r2SCAN+U run on CrPdLiF₆ (space group P4₂nm, No. 102) finished: enthalpy of formation = -2.55 eV atom⁻¹